Simulation summary

Ga5NP4 (#160) by PBEsol => lowest optical phonon at the zone centre (negative if imaginary) 56.34 cm⁻¹
Ir4Mg3In5 (#215) by r²SCAN => lowest optical phonon at the zone centre (negative if imaginary) 71.66 cm⁻¹